SrTaON₂ (space group C2/m); hybrid DFT (HSE06); theoretical E_gap 2.97 eV
C4H12CoO9 (space group Cc); r2SCAN+U+rVV10; theoretical E_gap 3.10 eV
CuTaF₆ (space group C2/m); hybrid DFT (HSE06); theoretical E_gap 3.31 eV
Ra₂La₂NiW₂O₁₂ (space group R3̄m); hybrid DFT (HSE06); theoretical E_gap 4.10 eV
Sr₂Ni₃N₂ (space group Cmce); DFT (r2SCAN); theoretical E_gap 0.00 eV
Mg2AgAuAs2 (space group Pm); DFT (r2SCAN); theoretical E_gap 0.00 eV
TaWNi₆ (space group Pmm2); DFT (r2SCAN); theoretical E_gap 0.00 eV
PdZrF₆ (space group Fm3̄m); DFT (r2SCAN); theoretical E_gap 2.68 eV
Na2NpSbSe4 (space group P2/m); hybrid DFT (HSE06); theoretical E_gap 1.42 eV
C14H14Cl2CuN2 (space group P-1); hybrid DFT (HSE06); theoretical E_gap 2.41 eV
Al2B24C (space group Pnn2); DFT (r2SCAN); theoretical E_gap 0.00 eV
Ba₂Hf₇O₁₆ (space group R3̄); hybrid DFT (HSE06); theoretical E_gap 5.71 eV
BaNi3Sn2 (space group P63/mmc); hybrid DFT (HSE06); theoretical E_gap 0.00 eV
Na₆MnF₁₂ (space group P1̄); hybrid DFT (HSE06); theoretical E_gap 2.18 eV
C₁₄H₁₀MnN₆O₄ (space group Cc); hybrid DFT (HSE06); theoretical E_gap 3.60 eV
KFeAlF₆ (space group C2/c); r2SCAN+U; theoretical E_gap 3.49 eV
NaAg₂AlF₈ (space group C2/m); hybrid DFT (HSE06); theoretical E_gap 2.94 eV
Ti₆NbNi₅ (space group Cmmm); DFT (r2SCAN); theoretical E_gap 0.00 eV
LaGaV2O8 (space group P-3m1); hybrid DFT (HSE06); theoretical E_gap 4.88 eV
C4H16Cd2O15S (space group C2/c); hybrid DFT (HSE06); theoretical E_gap 6.45 eV
ordered Na₀.₅Li₀.₅YS₂ (space group Imma); hybrid DFT (HSE06); theoretical E_gap 3.00 eV
Ba₂MnCl₆ (space group P2₁/c); hybrid DFT (HSE06); theoretical E_gap 5.17 eV
FeRhF₆ (space group P3̄1c); hybrid DFT (HSE06); theoretical E_gap 3.18 eV
BaGaWO5 (space group C2/c); r2SCAN+U; theoretical E_gap 1.33 eV